Computed values

Within one-shot HSE06 on r²SCAN+rVV10 orbitals and geometries, a slab model of the monoclinic HfO2 (-101) surface (P21/c, free-standing, 8 cation layers) (uncovered surfaces, 2×1 periodic cell) (remark: this method missed its lab check; the k-mesh can miss a band edge) is found to have an ionisation energy from the bulk band edge (mean of both faces) of 7.78 eV.